With r2SCAN meta-GGA, we obtain for melilite-type MgEu2Si2O7 an EFG tensor eigenvalue Vzz for Eu of -12.2 ×10²¹ V/m², an electric field gradient asymmetry η at the europium nucleus of 0.05, a Eu NQCC (absolute value) of 266 MHz, a maximum europium nuclear quadrupole resonance (NQR) frequency of 79.7 MHz, an EFG tensor eigenvalue Vzz for Mg of 1.34 ×10²¹ V/m² and an electric field gradient asymmetry η at the magnesium nucleus of 0.00.
With r2SCAN meta-GGA, we obtain for YPd8Pt4 [I4/mmm] an EFG tensor eigenvalue Vzz for Y of 0.69 ×10²¹ V/m² and an electric field gradient asymmetry η at the yttrium nucleus of 0.00.
Calculations on ZnPd2Ni [I4/mmm, tetragonal] with r2SCAN meta-GGA yield an EFG tensor eigenvalue Vzz for Ni of 5.45 ×10²¹ V/m², an electric field gradient asymmetry η at the nickel nucleus of 0.00, a Ni NQCC (absolute value) of 21.4 MHz, a maximum nickel nuclear quadrupole resonance (NQR) frequency of 10.7 MHz, an EFG tensor eigenvalue Vzz for Pd of 3.57 ×10²¹ V/m² and an electric field gradient asymmetry η at the palladium nucleus of 0.00.
Calculations on RuAgLiBr6 [P-31c, trigonal] with r²SCAN+rVV10 yield an EFG tensor eigenvalue Vzz for Li of 0.00 ×10²¹ V/m², an EFG tensor eigenvalue Vzz for Ag of -1.30 ×10²¹ V/m², an electric field gradient asymmetry η at the silver nucleus of 0.00, an EFG tensor eigenvalue Vzz for Ru of 8.96 ×10²¹ V/m², an electric field gradient asymmetry η at the ruthenium nucleus of 0.00 and a Ru NQCC (absolute value) of 99.6 MHz.